Sc₃CuGa₂ (No. 164)
functional: anisotropic Eliashberg theory in r2SCAN
anisotropic Migdal–Eliashberg critical temperature Tc (r²SCAN, SOC-corrected where applicable): 0.1 K

Mg₆Pd (No. 63)
functional: anisotropic Eliashberg theory in r2SCAN
anisotropic Migdal–Eliashberg critical temperature Tc (r²SCAN, SOC-corrected where applicable): 0.0 K

Sc₂CuSi₃ (No. 69)
functional: anisotropic Eliashberg theory in r2SCAN
anisotropic Migdal–Eliashberg critical temperature Tc (r²SCAN, SOC-corrected where applicable): 0.0 K

Ba₂Zn₃In₅ (No. 72)
functional: anisotropic Eliashberg theory in r2SCAN
anisotropic Migdal–Eliashberg critical temperature Tc (r²SCAN, SOC-corrected where applicable): 0.6 K

Ni₃RhZn₄ (No. 47)
functional: anisotropic Eliashberg theory in r2SCAN
anisotropic Migdal–Eliashberg critical temperature Tc (r²SCAN, SOC-corrected where applicable): 0.0 K

Ti₆CN₂ (No. 136)
functional: anisotropic Eliashberg theory in r2SCAN
anisotropic Migdal–Eliashberg critical temperature Tc (r²SCAN, SOC-corrected where applicable): 0.1 K

Sc4CO (Imma)
functional: anisotropic Eliashberg theory in r2SCAN
anisotropic Migdal–Eliashberg critical temperature Tc (r²SCAN, SOC-corrected where applicable): 0.1 K

Ti₂Nb₂C₃ (No. 166), spin-orbit: if heavy
functional: anisotropic Eliashberg theory in r2SCAN
anisotropic Migdal–Eliashberg critical temperature Tc (r²SCAN, SOC-corrected where applicable): 0.0 K

Ni₇InAs₂ (No. 139)
functional: anisotropic Eliashberg theory in r2SCAN
anisotropic Migdal–Eliashberg critical temperature Tc (r²SCAN, SOC-corrected where applicable): 0.0 K

Sc3MgRh2 (P4/mmm)
functional: anisotropic Eliashberg theory in r2SCAN
anisotropic Migdal–Eliashberg critical temperature Tc (r²SCAN, SOC-corrected where applicable): 0.0 K

ZrNbC2 (R-3m), spin-orbit: if heavy
functional: anisotropic Eliashberg theory in r2SCAN
anisotropic Migdal–Eliashberg critical temperature Tc (r²SCAN, SOC-corrected where applicable): 6.8 K

Sc₆SiSe₅ (No. 12)
functional: anisotropic Eliashberg theory in r2SCAN
anisotropic Migdal–Eliashberg critical temperature Tc (r²SCAN, SOC-corrected where applicable): 0.0 K

Pr₁₂Ni₆Ge (No. 204)
functional: anisotropic Eliashberg theory in r2SCAN
anisotropic Migdal–Eliashberg critical temperature Tc (r²SCAN, SOC-corrected where applicable): 6.9 K